Crystal; Case; Functional; Remark; Result
α-cristobalite SiO2(101) surface with 4.9 single silanol groups per nm²; "C atom (in C9H22O4V; bonded to H, O and 2 C; one of 3 alike) of the adsorbed product of the step O-H* + VO(OiPr)3 → O-V(OH)(OiPr)3*, surface coverage 0.61 nm⁻²"; PBEsol ΔSCF on r2SCAN+rVV10 geometries; "not checked against measurements; the product may have lower forms"; core-level C 1s binding-energy shift (relative to C bonded to H, O and 2 C in gaseous VO(OiPr)3) -0.02 eV
hydroxylated monoclinic HfO2(-111) surface (2.3 terminal OH/nm², 2.3 bridging OH/nm²); "C atom (in C16H41HfN4; bonded to 3 H and C; one of 8 alike) of reacted Hf(NEt2)4 (turned into C16H41HfN4 (with H from the slab, on O)), surface coverage 0.57 nm⁻²"; r2SCAN ΔSCF on r2SCAN+rVV10 geometries; "not checked against measurements; other products may be lower"; "core-level C 1s binding-energy shift (relative to C bonded to 3 H and C in gaseous Hf(NEt2)4) -0.62 eV; initial-state part of the C 1s shift (relative to C bonded to 3 H and C in gaseous Hf(NEt2)4) 0.44 eV; final-state (screening) part of the C 1s shift (relative to C bonded to 3 H and C in gaseous Hf(NEt2)4) -1.06 eV"
bare Ru(0001) slab; "C atom (in C7H9; bonded to 2 H and 2 C) of the adsorbed product of the step Ru(EtCp)2 → Ru(EtCp)* + EtCp*, surface coverage 0.99 nm⁻²"; PBEsol ΔSCF on r2SCAN+rVV10 geometries; "not checked against measurements; the product may have lower forms"; core-level C 1s binding-energy shift (relative to C bonded to 2 H and 2 C in gaseous Ru(EtCp)2, after adding the adsorbate-free surface's work function) -0.20 eV